Crystal & Symmetry & System & Functional & Remark & Result \\
\hline
monoclinic ZrO2 & P21/c & Cd on Zr's site, net spin 0 μB at charge 0 and 1 μB at charge -1 & DD-r2SCAN & a lower electronic state was found; one charge is never the lowest (negative U); from an extrapolated curve; such values missed their lab check & Franck–Condon relaxation energy in charge state -1 after a vertical transition from charge state 0 4.27 eV \\
4H-SiC & P63mc & Si on C's site next to interstitial O, on the quasi-cubic site of C, net spin 1 μB at charge +1 and 0 μB at charge 0 & DD-r2SCAN & one charge is never the lowest (negative U); such values missed their lab check & Franck–Condon relaxation energy in charge state +1 after a vertical transition from charge state 0 0.69 eV; Huang–Rhys S of the final charge state +1 after a vertical transition at the geometry of charge state 0 19; energy of the effective phonon mode at charge +1, 1D configuration coordinate for the +1/0 transition 34 meV; Franck–Condon relaxation energy in charge state 0 after a vertical transition from charge state +1 0.91 eV; Huang–Rhys S of the final charge state 0 after a vertical transition at the geometry of charge state +1 20; energy of the effective phonon mode at charge 0, 1D configuration coordinate for the +1/0 transition 43 meV \\